Simulation summary

Calculations on a Sb atom occupying a Te lattice site (SbTe) (site 2 of 5) in triclinic MgHg5SeTe5 (space group P1) (on 1 of 15 sublattice sites) with HSE06 yield a calculated gap between filled and empty levels of 0.000 eV.
Calculations on an Ir atom occupying a Hf lattice site (IrHf) in cubic Hf3N4 (space group I-43d) (on 1 of 12 sublattice sites) with HSE06 yield a calculated gap between filled and empty levels of 0.723 eV, a net spin moment of the cell of 1 μB and a largest spin moment on one atom of 0.536 μB.
Calculations on a Te atom occupying a Se lattice site (TeSe) (site 2 of 3) in triclinic Pb7S4Se3 (space group P1) (on 1 of 6 sublattice sites) with PBEsol yield a calculated gap between filled and empty levels of 0.077 eV.
Calculations on an As atom occupying a N lattice site (AsN) in orthorhombic Ca4PdN2 (space group Cmcm) (25% As substitution) with PBEsol yield a calculated gap between filled and empty levels of 0.000 eV.
With HSE06, we obtain for the neutral In vacancy (VIn) (site 3 of 8) in a sheet of ordered InSe0.75S0.25 (32-atom supercell) a calculated gap between filled and empty levels of 0.000 eV.
With HSE06, we obtain for Bi substituting for Sn in Cu2CoSnSe4 (space group I-42m) (1 in 4) (remark: doubtful: the moment doesn't fit the electron count, so bands are partly filled on this k-mesh) a calculated gap between filled and empty levels of 0.000 eV, a net spin moment of the cell of 0.500 μB and a largest spin moment on one atom of 2.500 μB.
Calculations on Al substituting for Ga (next to 4 As) in In2GaAs2Sb (space group Pmm2) (1 in 4) with LDA yield a calculated gap between filled and empty levels of 0.000 eV.
Calculations on Ni substituting for Co in TaMnCoGa (space group F-43m) (1 in 8) with GAM yield a calculated gap between filled and empty levels of 0.000 eV.
With DD-RSH-CAM, we obtain for the neutral Ge self-interstitial (Ge_i) in orthorhombic CaAg2GeF8 (space group Cmmm) (24-atom supercell) a calculated gap between filled and empty levels of 3.653 eV.
Calculations on a neutral Si vacancy (site 1 of 2) in Ge2Si (space group P21) (24-atom cell) with DSH (remark: doubtful) yield a calculated gap between filled and empty levels of 0.061 eV.
With HSE06, we obtain for a Sn atom occupying an In lattice site (SnIn) (site 4 of 5) in rhombohedral In5Ga2PSb6 (space group R3m) (6.67% Sn substitution) a calculated gap between filled and empty levels of 0.000 eV.
With HSE06, we obtain for S substituting for N in In2Ga2NSb3 (space group C2) (1 in 4) a calculated gap between filled and empty levels of 0.000 eV.